a-In–Ga–Zn–O with cation ratio In:Ga:Zn = 1:1:2, O atom (bonded to 1 Ga and 3 Zn; 2.60 Å from the defect) at interstitial H (charge -1; as H on metal; nearest metals Ga at 1.6 Å, Zn at 1.9 Å, Zn at 2.3 Å, In at 3.0 Å and Zn at 3.2 Å)
functional: r2SCAN meta-GGA
remark: not checked against measurements; a learned potential made the glass; usually not the lowest form at this charge; includes a lasting rearrangement of the glass; without the cell's charged background, about 0.2 eV higher per unit of positive charge; with the core hole its sign may differ
initial-state O 1s binding-energy shift (relative to its element's mean in the defect-free film): 0.71 eV
initial-state O 1s binding-energy shift (relative to the same atom without the defect): -0.08 eV

short-circuited IrAl/BaTiO3/IrAl (001) heterostructure with Ir-terminated IrAl and with BaTiO3 in the tetragonal P4mm phase, 16 cation planes thick, ending in TiO2 below and BaO above, CsCl-type IrAl strained to fit the film, abrupt single-domain model, polarized toward the top interface
functional: r2SCAN+rVV10
remark: not checked against measurements
mean out-of-plane polar cation-anion offset in the bulk: 0.14 Å

surface-fluorinated wurtzite ZnO(10-10), θ(F) = 11.9 nm⁻², reaction Zn* + 2 F* + 2 SiH4(g) → Zn vacancy + ZnH2(g) + 2 SiH3F(g) at a top Zn atom (originally bonded to 4 F and 1 O), in-plane supercell area: 1.34 nm2
functional: ωB97M-V//r2SCAN+rVV10
remark: r2SCAN+rVV10 missed its lab check on which materials etch; the surface is metastable, as it has a lower form
overall reaction energy per atom removed: 1.33 eV

(2×2)-O_fcc/Ir(111) at θ_O = 0.25, Co atom (in C10H10Co2O4; bonded to 5 C and Co) of reacted dicobalt hexacarbonyl tert-butylacetylene (split into C10H10Co2O4 (on Ir), CO (on Ir and O) and CO2 (with O from the slab, with no bond to the surface)), at a coverage of 0.98/nm²
functional: r2SCAN ΔSCF on r2SCAN+rVV10 geometries
remark: its lab check passed, but had no case like this; its calibration, in a metal, may not carry over; other products may be lower; less sure for a transition metal in a compound
core-level Co 2p3/2 binding energy (from the Fermi level, calibrated to one measured line): 778.96 eV

Pca21-phase HfO2 with scandium on 6.25% of its cation sites, 1.56% of its O sites vacant to compensate and a further 1.56% vacant without compensation, σ = 0, Hf30Sc2O62 SQS (one configuration), homogeneous P reversal through P4_2/nmc
functional: DFT-LDA
remark: the same calculation in r2SCAN+rVV10 missed its lab check; real films switch at far lower fields
intrinsic coercive field from the path's steepest slope (forward): 15.6 MV/cm
intrinsic coercive field from the path's steepest slope (backward): 14.5 MV/cm

t-phase HfO2 (space group P42/nmc) with 6.25 cation% Y and 6.25 cation% Ta, zero external stress, random alloy modelled by one Hf28Y2Ta2O64 SQS
functional: r2SCAN+rVV10
remark: the tetragonal cell is distorted, and is tetragonal only on average
mean Bader charge of Y: 2.26 e
mean Bader charge of Hf: 2.74 e
mean Bader charge of Ta: 3.02 e
mean Bader charge of O: -1.36 e

gaseous GeF4(PMe3), name: tetrafluoro(trimethylphosphine)germanium
functional: r2SCAN-D4//ωB97X-D3(BJ)
remark: not checked against measurements
vertical ionization energy: 9.93 eV
adiabatic ionization energy (the cation is in loosely held pieces): 8.33 eV
adiabatic electron affinity (the anion is in loosely held pieces): 0.94 eV
anion vertical detachment energy (the anion is in loosely held pieces): 3.65 eV

amorphous HfO2 surface at a coverage of 6.7 OH per nm², O atom (bonded to C and Hf, and to Hf of the surface; accepting an H bond from O; one of 3 alike) of intact adsorbed Hf(OMe)4, at a coverage of 0.84/nm²
functional: PBEsol ΔSCF on r2SCAN+rVV10 geometries
remark: its lab check passed, but had no case like this; one small patch, and a learned potential made the glass
core-level O 1s binding energy (from the vacuum level of the adsorbate-free surface, calibrated to one measured line): 535.96 eV
core-level O 1s binding-energy shift (relative to the substrate's own line): 1.44 eV

isolated neutral Sc–Sn atom pair, lowest-energy electronic solution found, vs. two non-interacting atoms
functional: scalar-relativistic MP2
remark: not checked against measurements
interaction energy (2.2 Å apart): 0.281 eV
interaction energy (2.4 Å apart): -0.644 eV

a-SiO2 with a surface OH coverage of 4.1 per nm², reaction C11H19O2* + H2 → Hthd + H* at a full inhibitor layer of 2,2,6,6-tetramethyl-3,5-heptanedione (enol) (bound by Hthd + OH* → C11H19O2* + H2O; 1.4 per nm²), 1.45 nm² supercell, gas pressure 10 Pa
functional: transition-state theory on r2SCAN+rVV10
remark: this method missed its lab check on layers' densities and losses; one patch of a glass that a learned potential made; the reference surface relaxed to a lower form; the slab has a lower form
Arrhenius activation energy of the reaction from the adsorbed state (250 °C): 1.94 eV
log10 of the prefactor of the reaction from the adsorbed state in s⁻¹ (250 °C): 10.9
log10 of the rate constant of the reaction from the adsorbed state in s⁻¹ (250 °C): -7.8
log10 of the reverse rate constant in s⁻¹ (250 °C): 0.3
Arrhenius activation energy of desorption of the gaseous product (250 °C): 0.79 eV
log10 of the prefactor of desorption of the gaseous product in s⁻¹ (250 °C): 17.9

H3PO4-assisted hydrolysis of the Si–N bond in the silicon nitride cluster model Si(NH2)F2-N(SiH3)2 in aqueous solution, associative pathway, 3 additional explicit waters, etchant concentration 1 mol/L
functional: r2SCAN-D4/SMD//B3LYP-D4
remark: this method missed its lab check; the change with temperature is unreliable; probably overstates the barrier, as another protonated group would leave first; ωB97M-V's Si-N barriers are far below those from measured etch rates
log10 of the Eyring rate per bond in s⁻¹ (80 °C, 1 mol/L of etchant): 5.1
log10 of the Eyring rate per bond in s⁻¹ (160 °C, 1 mol/L of etchant): 5.5

clean Mo(110), Mo(C6H6)2 adsorbed on a full inhibitor layer of aniline (bound by aniline → C6H6N* + ½ H2; 2.6 per nm²), 1.54 nm² periodic slab model
functional: r2SCAN+rVV10
remark: not checked against measurements; a structure isn't fully relaxed
molecular adsorption energy (negative if bound): -0.65 eV

SiMe3Cl adsorbed on AlN(0001), with NH2 on three in four of the top Al atoms and NH3 on the rest, coverage 1.00 per nm², intact
functional: ωB97M-V//r2SCAN+rVV10
remark: not checked against measurements; the slab has an unscreened polarization field
adsorption energy (negative if bound): -0.46 eV

reaction CH4* → CH3* + H* on Al-terminated θ-CuAl2(001) precovered with 4.1 CH3 per nm², periodic surface cell of 1.46 square nanometres
functional: RPBE//rev-vdW-DF2
remark: the surface itself rearranges
activation barrier from the adsorbed reactant: 1.71 eV
reverse activation barrier from the separately adsorbed products: 1.22 eV
energy of the transition state relative to the gas-phase reactant: 1.69 eV
energy of the transition state less that on the clean surface, both relative to the gas: 0.04 eV

TiN(111), with a full layer of O in the places of the next N, and H on one O in three, Hf atom (bonded to 4 F, and to O of the surface) of intact adsorbed HfF4, coverage 1.08 per nm²
functional: PBEsol ΔSCF on r2SCAN+rVV10 geometries
remark: not checked against measurements; an idealized termination; less sure for a transition metal in a compound
core-level Hf 4f7/2 binding-energy shift (relative to Hf bonded to 4 F in gaseous HfF4, after adding the adsorbate-free surface's work function): -4.09 eV

H at the Σ9 (221)[1-10] symmetric tilt grain boundary in fcc Cu, interstitial, 5.21 solute atoms per nm²
functional: PBEsol + Landauer transport
remark: the same calculation in r2SCAN missed its lab check on pure metals' clean boundaries
specific resistance added to the clean boundary's: 0.114 fΩ m²
specific resistance: 0.359 fΩ m²
mean electron reflection probability: 29.1 %
Landauer conductance per area: 0.8089 ×10¹⁵ S/m²